DFT results

NbAlCo₄ (Pmma), 2 + 2 superlattice
functional: GGA-PBEsol
mean separation ⟨d⟩ between niobium and its 16 closest neighbors: 2.767 Å